DFT results

| Compound | Space group | Theory | Volume [Å^3/atom] |
|---|---|---|---|
| AlGa2TlAs4 | I-42m | BEEF-vdW | 25.9 |
| PbHg2Sn3S6 | P-31m | LDA | 22.5 |